DFT-PBEsol predicts that hcp barium metal (space group P6₃/mmc) (unrelaxed symmetry: Cmcm) (remark: without LO-TO splitting) has a highest-frequency Γ mode without LO–TO splitting of 76 1/cm.
rVV10 gives HfSnPt2Se8 (space group P2/m) (remark: doubtful: differences from other cells or methods may come from unequal k-meshes, smearings or other settings; without LO-TO splitting) a highest-frequency Γ mode without LO–TO splitting of 220 1/cm.
r2SCAN+D3(BJ)-ATM predicts that Cu2ZnCdV2O8 (space group C2/m) (+4.5% biaxial strain in the (001) plane) (remark: without LO-TO splitting) has a highest-frequency Γ mode without LO–TO splitting of 821 1/cm.
DFT-PBEsol predicts that ordered In₀.₅Ga₀.₅As (space group Cm) ((001) biaxial strain, ε∥ = +1.5%, ε⊥ = 0) (remark: without LO-TO splitting) has a highest-frequency Γ mode without LO–TO splitting of 239 1/cm.